Mn4Fe3Al in No. 69, (1 1 0) facet / r2SCAN / surface energy: 2.12 J/m2